PBEsol ΔSCF on r2SCAN+rVV10 geometries run on hydroxylated α-cristobalite SiO₂(101) (single silanols, 4.9 OH/nm²), surface O atom (bonded to H, and to Ga of the adsorbate; accepting an H bond from O; 1.2 Å above the adsorbate-free surface's top heavy atom) beside reacted GaMe (split into GaHO (with OH from the slab, with no bond to the surface) and CH3 (on Si)), 0.61 nm⁻² coverage (remark: its lab check passed, but had no case like this; other products may be lower) finished: O 1s BE (vs. E_vac of the adsorbate-free surface, one-point calibration to experiment) = 537.00 eV, ΔBE(O 1s) vs. the substrate peak = -0.94 eV